Calculated properties

(CH3)3CN adsorbed on the (110) facet of Mo5Si3 with Si as the terminating layer by rev-vdW-DF2 → nearest surface Si distance from adsorbate N 1.85 angstrom, nearest surface Mo distance from adsorbate N 2.15 angstrom, C–C bond length in the adsorbate 1.53 angstrom, C-N bond length of the adsorbed species 1.52 angstrom
gaseous HfCp(NH2)⁺, doublet, cation of: amido(cyclopentadienyl)hafnium by ωB97X-D3(BJ) → shortest centre–ligand Hf–C bond distance 2.372 angstrom, longest center-to-ligand Hf–C distance 2.510 angstrom, internuclear separation R(Hf–N) 1.992 angstrom, Cp–Hf–N bond angle 132 deg